We ran r²SCAN on Hf2TiVN4 (R-3m) and found that its volume is 10.4 Å³ per atom.